Within HSE06, N on O's site in amorphous In2O3 (mean over sites) (remark: a learned potential made the glass; not checked against measurements, and a related check on crystals missed) is found to have a transition level above valence band (+1/-1) of 1.72 eV.

Within B2GP-PLYP-D3(BJ)//ωB97X-D3(BJ), the dissociative (e,2e) reaction of gas-phase InHCl$_2$ leading to neutral InHCl and the Cl⁺ ion (remark: not checked against measurements) is found to have a thermochemical threshold energy at 0 K of 16.75 eV.

Within ωB97X-D3(BJ), gaseous SeH(vinyl)⁺ (doublet, cation of: hydrido(vinyl)selenium) is found to have a zero-point energy of 1.372 eV, a lowest harmonic wavenumber of 314 cm-1 and a highest harmonic wavenumber of 3272 cm-1.

Within r2SCAN+rVV10, Bi-for-Ga substitution in a freestanding monolayer of GaS (remark: such values missed their lab check) is found to have a transition level above valence band (+2/+1) of -0.12 eV, a transition level below conduction band (+2/+1) of 2.92 eV, a transition level relative to the vacuum level (+2/+1) of -6.61 eV, a transition level above valence band (+1/0) of 0.47 eV, a transition level below conduction band (+1/0) of 2.33 eV and a transition level relative to the vacuum level (+1/0) of -6.02 eV.

CCHCHCHCO adsorbed on Co(0001) was studied in RPBE//rev-vdW-DF2 (remark: the same calculation in rev-vdW-DF2 missed its lab check), where its formation energy (against CH4(g), H2O(g) and H2(g)) equals 7.92 eV.

Within optB88-vdW//rev-vdW-DF2, the reaction CCHCHCHC* → CCHCCHC* + H* on Ni(111) (remark: not checked against measurements) is found to have a reaction energy (each species adsorbed separately) of 0.84 eV.

Hf-substituted rutile TiO$_2$ (1 Hf_Ti per 8-f.u. cell) ((110) film clamped to the lattice of SnO2, space group Cm, the ideal rutile cell's axes a ≤ b) was studied in LDA (remark: not checked against measurements; functionals give different space groups; for one orientation of the dopants), where its lattice constant a equals 4.572 Å, its lattice constant b equals 4.572 Å, its lattice constant c equals 3.192 Å, its volume per formula unit equals 33.27 Å³ and its largest deviation of a cell angle from 90° equals 4.3 degrees.

Ge-doped tetragonal Hf$_{0.5}$Zr$_{0.5}$O$_2$ (P42/nmc) with 18.8% of the cation sites substituted (stress-free, one quasi-random Hf13Zr13Ge6O64 cell) was studied in PBEsol (remark: not checked against measurements; the tetragonal cell is distorted, and is tetragonal only on average), where its mean optical permittivity equals 5.18.

A Ga atom (bonded to 4 O; 2.86 Å from the defect) at an O vacancy holding one H (charge +1; as H on metal; the missing O was bonded to 1 In, 1 Ga and 2 Zn; nearest metals Zn at 1.9 Å, Zn at 2.0 Å, Ga at 2.9 Å, Ga at 3.0 Å and In at 3.7 Å) in amorphous InGaZnO_x (In/Ga/Zn molar ratio 4/2/3) was studied in r²SCAN (remark: such values missed their lab check; a learned potential made the glass; includes a lasting rearrangement of the glass), where its quadrupole coupling C_Q of ⁷¹Ga equals 20.7 MHz and its field-gradient asymmetry η equals 0.37.

An O vacancy (charge +1; the missing O was bonded to 2 Ga and 1 Zn; nearest metals Zn at 1.6 Å, Ga at 1.7 Å, Ga at 2.7 Å, Ga at 3.2 Å and Ga at 3.5 Å) in a-GaZnO (Ga:Zn = 2:1) was studied in LAK on r2SCAN geometries (remark: not checked against measurements; a learned potential made the glass; this form is never the stable one in HSE06), where its standard deviation of the whole ESR pattern from In, Ga and H hyperfine splittings equals 96.1 mT, its standard deviation of the whole ESR pattern from In, Ga and H hyperfine splittings (without the nucleus that adds most) equals 1.6 mT and its participation ratio of the spin (as a share of a cell of about 170 atoms) equals 0.034.

O$_\text{Ge}$ in Ge (germanium) (at the measured lattice, charge 0, atom: O with 2 Ge at 1.85 Å, part of the defect) was studied in HSE06 ΔSCF on r2SCAN geometries (remark: such values missed their lab check; one k-point can split like atoms by about 0.3 eV), where its core-level O 1s binding-energy shift (relative to interstitial O at charge 0) equals 0.12 eV.

Interstitial Cu in rhombohedral Bi2Te3 (R-3m) was studied in r2SCAN+rVV10, where its Bader charge of the Cu atom (defect charge +1) equals 0.21 e.

Within ωB97X-D3(BJ), the reactant complex of the gas-phase reaction Hf(CH3O)3Cp + Si(NH2)4 → Hf(NHSi(NH2)3)(CH3O)3 + CpH (singlet; second reactant: a molecular model of an amino group; surface modeled: silicon nitride) is found to have a Hf-C distance (bond that the reaction breaks) of 2.52 Å, a Hf-C Mayer bond order (bond that the reaction breaks) of 1.56, a H-N distance (bond that the reaction breaks) of 1.01 Å, a H-N Mayer bond order (bond that the reaction breaks) of 0.91, a Hf-N distance (bond that the reaction forms) of 2.43 Å and a Hf-N Mayer bond order (bond that the reaction forms) of 0.39.

Within RPBE//r2SCAN+rVV10, the reaction 1/2 F2(g) → F(surface) on Al(110) + 6.7 F/nm² (adsorbed on the bare surface) (0.90 nm² cell) (remark: r2SCAN+rVV10 missed its lab check; a rebuilt layer, which a real surface needn't reach) is found to have a mean reaction energy (from zero up to this coverage) of -4.25 eV and a mean reaction energy (from 4.4 per nm² up to this coverage) of -4.21 eV.

Within HSE06 on r2SCAN geometries, a Zn atom (bonded to 4 O; 3.75 Å from the defect) at an O vacancy (charge 0; the missing O was bonded to 2 In, 1 Ga and 1 Zn; nearest metals Ga at 1.5 Å, In at 1.9 Å, Zn at 2.0 Å, In at 2.6 Å and Ga at 3.0 Å) in amorphous InGaZnO_x (In/Ga/Zn molar ratio 3/1/2) (remark: such values missed their lab check; a learned potential made the glass) is found to have a quadrupole coupling C_Q of ⁶⁷Zn of -13.7 MHz.

Within HSE06 on r2SCAN geometries, a Ga atom (bonded to 4 O; 3.29 Å from the defect) at an O vacancy holding one H (charge -1; as H on metal; the missing O was bonded to 2 In and 1 Ga; nearest metals Ga at 1.7 Å, In at 2.3 Å, In at 2.4 Å, Ga at 3.1 Å and In at 3.2 Å) in amorphous In-Ga oxide (In:Ga = 1:1) (remark: such values missed their lab check; a learned potential made the glass; metals trap two of the electrons, and in HSE06 such forms are almost never as stable as charge +1) is found to have a quadrupole coupling C_Q of ⁷¹Ga of 16.2 MHz.